compound, space group, case, method, remark, result
monoclinic KO3I (010), "P2_1/m, monoclinic", 12.7 Å film, SCAN, doubtful: it includes the strain energy of another functional's geometry, specific surface energy 0.20 J/m2
YHBrI, -, "neutral Y vacancy defect in a sheet, 36-atom cell, from the pure elements", r2SCAN+rVV10, -, E_form 9.97 eV
hexagonal Sc3CoAl3Sn2, "P-62m, hexagonal", -, r2SCAN+rVV10, -, mean atomic volume 18.8 Å³ per atom
cubic Rb2AgRhCl6 (110), "Fm-3m, cubic", 14.0 Å film, r2SCAN meta-GGA, -, calculated bandgap energy 0.74 eV
vacancy-ordered double perovskite Rb2HfCl6, "Fm-3m, cubic", "substitutional Sc impurity at the Hf site, 1 in 4", BLYP, doubtful: it includes the strain energy of another functional's geometry, substitution energy 1.74 eV
tetragonal RhCo8, "I4/mmm, tetragonal", -, v2-sregTM, -, net magnetic moment μ 1.63 μB per atom
monoclinic MgZn3SSe3 (010), "Cm, monoclinic", 6.0 Å film, HSE06 hybrid DFT, -, valence band maximum below the vacuum level 6.58 eV
Ta3W2N5, P-6m2, "neutral Ta-on-W antisite, 40-atom cell", r2SCAN+SOC, doubtful: the cell isn't fully relaxed, average DOS within approximately ±0.4 eV of the Fermi level 0.310 states/eV per atom
cubic HfNbMn2 (110), "Fm-3m, cubic", 4.3 Å film, GGA-PBEsol, -, E_vac − E_F 4.08 eV
CaVO2, C2/m, -, BLYP, -, largest single-site spin moment (m_max) 2.358 μ_B
UNiPt4, F-43m, -, GGA-PBEsol, -, mean atomic volume 16.5 Å³ per atom
tetragonal AuAg2In (100), "I4/mmm, tetragonal", 6.1 Å film, HSE06 hybrid DFT, doubtful, E_vac − E_F 4.30 eV
Ti2MoAl5, P4/mmm, -, r2SCAN meta-GGA, -, average DOS within approximately ±0.4 eV of the Fermi level 0.610 states/eV per atom
rhombohedral Cd2HgSe3, "R3, rhombohedral", "neutral Cd antisite on the Hg site (site 2 of 2), 24-atom cell, from the pure elements", r2SCAN+D3(BJ), -, E_form -1.02 eV
tetragonal Ca5Zn4Ge (110), "P4/mmm, tetragonal", 10.1 Å film, DFT-LDA, -, calculated bandgap energy 0.00 eV
TiTa2Ru4Al, R-3m, "(11-20) surface, 4.3 Å film", r2SCAN meta-GGA, -, E_vac − E_F 4.52 eV